Calculated properties

Within PBEsol ΔSCF on r2SCAN+rVV10 geometries, an Ir atom (in C10H14IrO4; bonded to 4 O, and to Si of the surface) of the adsorbed product of the step Si-H* + Ir(acac)3 → Si-Ir(acac)2* + Hacac on H–Si(100)(2×1) with one Si–H bond per dimer atom (coverage 0.85 per nm²) (remark: not checked against measurements; the product may have lower forms; less sure for a transition metal in a compound) is found to have a core-level Ir 4f7/2 binding-energy shift (relative to Ir bonded to 6 O in gaseous Ir(acac)3) of -1.06 eV.